DFT results

crystal  system  functional  d_avg of the bonds involved in the stretching mode [Å]
α-cristobalite SiO2(101) with 4.9 single silanols per nm²  band of the C-C stretch of CH bonded to two C and Hf (the higher in wavenumber of 2 such; 2 modes per cell) at the reacting site before the step O-Hf(C5H5)(NMe2)(OH)* + H2O → O-Hf(C5H5)(OH)2* + HNMe2 (earlier: HfCp(NMe2)3 binds at O-H and loses NMe2 as HNMe2, then H2O replaces the grafted group's NMe2 with OH, releasing HNMe2), 1.6 nm² cell  rev-vdW-DF2  1.422